DFT results

## monoclinic Ba6Bi3IBr2 (C2/m, #12)
ωB97X results
computed band gap: 5.08 eV